Simulation summary

When a defect pair of Na at the Mg position and B at the Mg position in MgO (magnesium oxide) (Fm-3m, No. 225) (charge -1, spin 1/2, about Cs symmetry, nucleus: Mg with 6 O at 2.05 to 2.13 Å and 1 B at 2.53 Å, 2.53 Å from the atom with the most spin, mean of 2 alike) is calculated with DFT-HSE06 (remark: the isotropic part lacks core polarization), the ²⁵Mg Fermi contact term a_iso is -4.31 MHz and the anisotropic ²⁵Mg hyperfine coupling constant b (A∥ = a + 2b) is -0.14 MHz.
When a defect pair of a vacant N site and Mg at the Al position in wurtzite aluminum nitride (charge -1, spin 1/2, about Cs symmetry, nucleus: Mg with 3 N at 2.03 to 2.07 Å, part of the defect, 3.0 Å from the atom with the most spin) is calculated with DD-PBE0 on HSE06 geometries (remark: the isotropic part lacks core polarization), the ²⁵Mg Fermi contact term a_iso is 0.47 MHz and the anisotropic ²⁵Mg hyperfine coupling constant b (A∥ = a + 2b) is -0.75 MHz.
When a defect pair of Mg at the Zn position and Li at the Zn position in zincite (zinc oxide) (charge 0, spin 1/2, about Cs symmetry, nucleus: Mg with 4 O at 1.93 to 1.97 Å, part of the defect, 3.28 Å from the atom with the most spin) is calculated with r2SCAN on HSE06 geometries (remark: the isotropic part lacks core polarization), the ²⁵Mg Fermi contact term a_iso is 0.23 MHz and the anisotropic ²⁵Mg hyperfine coupling constant b (A∥ = a + 2b) is -0.03 MHz.
When a defect pair of a vacant N site and Mg at the B position in c-boron nitride (charge -1, spin 1/2, about Cs symmetry, nucleus: Mg with 3 N at 1.93 to 1.95 Å, part of the defect, 2.28 Å from the atom with the most spin) is calculated with DD-PBE0 on HSE06 geometries (remark: the isotropic part lacks core polarization), the ²⁵Mg Fermi contact term a_iso is 0.72 MHz and the anisotropic ²⁵Mg hyperfine coupling constant b (A∥ = a + 2b) is -3.05 MHz.
We ran PBEsol on HSE06 geometries on a defect pair of a substitutional N impurity and a substitutional Mg impurity in cubic diamond (carbon) (charge +1, spin 1, about C3v symmetry, nucleus: Mg with 1 N at 1.80 Å and 11 C at 1.87 to 2.55 Å, part of the defect, 1.87 Å from the atom with the most spin) (remark: the isotropic part lacks core polarization) and found that its ²⁵Mg Fermi contact term a_iso is 5.22 MHz and its anisotropic ²⁵Mg hyperfine coupling constant b (A∥ = a + 2b) is 3.24 MHz.
When a defect pair of Mg at the Si position and C on the Si site in 4H-silicon carbide (P63mc, No. 186) (4H polytype, charge +1, spin 3/2, on the hexagonal site of Si and the quasi-cubic site of Si, about Cs symmetry, nucleus: Mg with 4 C at 2.13 to 2.24 Å, part of the defect, 3.02 Å from the atom with the most spin) is calculated with DD-PBE0 on HSE06 geometries (remark: the isotropic part lacks core polarization), the ²⁵Mg Fermi contact term a_iso is 6.75 MHz and the anisotropic ²⁵Mg hyperfine coupling constant b (A∥ = a + 2b) is 0.85 MHz.
We ran PBEsol on HSE06 geometries on a defect pair of Sr at the Hf position and Mg at the Hf position in ordered Hf0.5Zr0.5O2 (Pc, No. 7) (polar orthorhombic phase, Hf and Zr in alternate (001) planes, charge -1, spin 1/2, about C1 symmetry, nucleus: Mg with 7 O at 1.92 to 2.31 Å, part of the defect, 2.13 Å from the atom with the most spin) (remark: this charge is never the stable one; the isotropic part lacks core polarization) and found that its ²⁵Mg Fermi contact term a_iso is 1.80 MHz and its anisotropic ²⁵Mg hyperfine coupling constant b (A∥ = a + 2b) is -0.22 MHz.